Task: estimate the r²SCAN+rVV10 result for Sb substituting for Si at the coincidence interface of Si-terminated CoSi2(111) with two sheets of graphene (one solute atom per 1.10 nm², matched at 3:7 surface cells, rotated by 10.9°, graphene strained by 0.1% and 0.1%) (remark: not checked against measurements; an idealized interface, with no sites tried inside the graphene).
Answer: bulk-to-free-surface segregation energy of a substitutional solute, bulk CoSi2 to CoSi2 fracture surface (negative ⇒ segregation favoured) -2.30 eV

Q: What does r2SCAN meta-GGA give for Sb substituting for Si at the coincidence interface of Si-terminated CoSi2(111) with Ti(0001) (one solute atom per 0.86 nm², matched at 7:12 surface cells, rotated by 10.9°, Ti strained by -2.2% and -2.2%) (remark: not checked against measurements; an idealized interface, with no sites tried inside the Ti; the partner has distorted; the fracture surfaces are metastable; the host has moments that may be an artifact; the interface was relaxed in a higher electronic state; the conductor would break within itself first)?
A: The free-surface segregation energy of a solute on the Ti fracture surface relative to substitution in bulk CoSi2, negative if bound is -2.57 eV.

Q: What does r2SCAN meta-GGA give for W substituting for Si at the coincidence interface of Si-terminated CoSi2(111) with Ru(0001) (one solute atom per 0.86 nm², matched at 7:13 surface cells, rotated by 5.2°, Ru strained by 2% and 2%) (remark: not checked against measurements; an idealized interface, with no sites tried inside the Ru; the conductor would break within itself first)?
A: The bulk-to-free-surface segregation energy of a substitutional solute, bulk CoSi2 to CoSi2 fracture surface (negative ⇒ segregation favoured) is -0.34 eV.